Computed values

Calculations on Ba8Nb4O24Ti3 in P-3m1, trigonal with r2SCAN yield a bulk modulus K of 132 GPa.

With r2SCAN+rVV10, we obtain for Ba3Pd2Bi7 in Cmmm a bulk modulus K of 49 GPa.

Calculations on 1:2 ordered perovskite barium calcium niobate with r2SCAN yield a bulk modulus K of 130 GPa.

With r2SCAN+rVV10, we obtain for B26N27Pd in P1, triclinic a bulk modulus K of 135 GPa.

With r2SCAN+rVV10, we obtain for F7Mg2Na3 in I4/mmm, tetragonal a bulk modulus K of 70 GPa.

With r2SCAN, we obtain for CuSbSe in Pmn2_1, orthorhombic a bulk modulus K of 73 GPa.

With r2SCAN+rVV10, we obtain for Co2Ni5 in C2/c, monoclinic a bulk modulus K of 230 GPa.

Calculations on C3Y3Zn in P4/mmm, tetragonal with r2SCAN+D4 yield a bulk modulus K of 114 GPa.

Calculations on beta-chromium phosphate with r2SCAN+U yield a bulk modulus K of 134 GPa.

Calculations on ordered Cd0.25Zn0.75Se in P-43m, cubic with r2SCAN+rVV10 yield a bulk modulus K of 64 GPa.

Calculations on GeNaO5Sb in C2/c, monoclinic with r2SCAN yield a bulk modulus K of 104 GPa.

Calculations on AuLi3 in Fm-3m, cubic with r2SCAN+rVV10 yield a bulk modulus K of 38 GPa.